DFT results

DFT (PBEsol) run on α-cristobalite SiO2(101) slab bearing 4.9 single silanols (≡Si-OH) per square nanometer of surface, band of the O-H stretch of OH bonded to Sn (3 modes per cell) at the reacting site before the step Sn-O-H* + HfCl4 → Sn-O-HfCl3* + HCl (earlier: SnCl4 binds at O-H and loses Cl as HCl, then H2O replaces the grafted group's Cl with OH, releasing HCl (three times)), slab model with a cell area of 1.6 nm² (remark: not checked against measurements; rough, from few k-points) finished: infrared intensity (per cell, summed over both in-plane directions) = 150 km/mol